PBE0@PBE predicts that Sr2ZrHfO6 (P4/mcc) has a calculated electronic band gap of 6.45 eV. GFN1-xTB (tight binding) gives GaAl4As5 (R3m) (remark: without LO-TO splitting) a highest Γ-point phonon frequency of 366 cm-1. SCAN gives Zn2Ge2AsP3 (C2) a me* of 0.23 m0. GGA-PBE predicts that MnFeNi6 (P4/mmm) (-0.75% biaxial strain in the (001) plane) has an average DOS within approximately ±0.2 eV of the Fermi level of 0.724 states/eV per atom, a spin polarisation of the electronic states near the Fermi level of -41.52 %, a maximum local spin moment of 3.337 μB, an E(ε) − E(0) of 1.065 meV/atom and a direction-averaged in-plane stress σip (positive for tension) of -1.888 GPa. GGA-PBEsol gives PbAl2Te4 (I422) (remark: doubtful) a directional harmonic mean hole mass ⟨1/mh*⟩⁻¹ of 0.442 m0. HSE06@PBE predicts that GaAlS3 (Cm) has a calculated electronic band gap of 2.22 eV. LDA predicts that Cd4Hg2STe5 (P3m1) (+1% uniaxial strain along [0001]) has an E(ε) − E(0) of 0.582 meV/atom and an applied uniaxial stress (σ > 0 for tension) of 0.584 GPa. optB88-vdW gives GeSc2Se2Te2 (Imm2) (remark: doubtful) a directional harmonic mean hole mass ⟨1/mh*⟩⁻¹ of 0.531 m0.